Pt₂Si₃ (platinum silicide) (space group Pnma) was studied in DFT-r2SCAN, where its magnetization M equals 0.0 μB/atom.